[transition-state theory on rev-vdW-DF2//r2SCAN+rVV10] bare TiN(100) surface, Mo(C6H6)2 adsorbed on a full inhibitor layer of acetylacetone (enol) (bound by Hacac → C5H7O2* + ½ H2; 3.4 per nm²), 1.78 nm² cell, gas at 10 Pa (remark: not checked against measurements; a structure isn't fully relaxed; its electronic state is in doubt; with estimated vibrations): log10 of the equilibrium fractional coverage by the intact molecule at 250 °C, ignoring reactions = -8.4